DFT results

| formula | symmetry | case | functional | result | experiment |
|---|---|---|---|---|---|
| PtHfSe3Te | - | two-dimensional (2D) nanosheet | PBEsol | cell length a 3.724 Å; lattice constant b 12.26 Å; mean nearest-neighbor separation 2.571 Å; thickness excluding van der Waals radii 3.738 Å; d_min(Se–first shell) 2.513 Å; distance from Se to its farthest first-shell neighbor 2.726 Å | - |
| PbSi9 | R3m | at 6 GPa | PBE | cell length a 3.859 Å; lattice constant c 47.98 Å; crystal density 3.702 g/cc; mean nearest-neighbor separation 2.342 Å; d_min(Si–first shell) 2.297 Å; distance from Si to its farthest first-shell neighbor 2.609 Å | - |
| bismuth(III) telluride | #166 | (0001)-plane biaxial strain: -1.5% | PBE+D3(BJ) | cell length a 4.318 Å; lattice constant c 30.61 Å; crystal density 8.069 g/cc; mean nearest-neighbor separation 3.090 Å; d_min(Bi–first shell) 3.056 Å; distance from Bi to its farthest first-shell neighbor 3.226 Å | unstrained Bi2Te3 (rhombohedral, R-3m): density 7.7 g/cm³ (293 K); unstrained Bi2Te3 (tellurobismuthite, R-3m): a = 4.38, c = 30.6 Å (natural mineral, trace Se, X-ray powder diffraction) |
| Cu3Au-type Nb3Si | - | - | PBEsol | cell length a 4.025 Å; crystal density 7.816 g/cc; mean nearest-neighbor separation 2.846 Å | a = 4.211 Å (cubic, Cu3Au type); Nb3Si (hexagonal): density 7.8 g/cm³ |
| ordered Sc0.75In0.25N | #166 | - | PBEsol | cell length a 3.207 Å; lattice constant c 31.10 Å; crystal density 5.499 g/cc; mean nearest-neighbor separation 2.246 Å; d_min(N–first shell) 2.226 Å; distance from N to its farthest first-shell neighbor 2.305 Å | - |
| Mo3NbS8 | #25 | +3% [001] uniaxial strain | r2SCAN+D3(BJ) | cell length a 3.192 Å; lattice constant b 12.12 Å; lattice constant c 5.738 Å; crystal density 4.767 g/cc; mean nearest-neighbor separation 2.414 Å; d_min(Nb–first shell) 2.434 Å | - |
| Hf3GeO8 | #10 | at p = 3 GPa | PBE | cell length a 4.733 Å; lattice constant b 3.157 Å; lattice constant c 9.482 Å; crystal density 8.627 g/cc; mean nearest-neighbor separation 2.006 Å; mean bond length between the Ge site and its 6 nearest neighbours 1.962 Å | - |
| Al3Ga3In2N8 | #8 | +1.5% [001] uniaxial strain | PBE | cell length a 21.92 Å; lattice constant b 3.249 Å; lattice constant c 5.783 Å; crystal density 5.276 g/cc; mean nearest-neighbor separation 1.951 Å; d_min(In–first shell) 2.110 Å | - |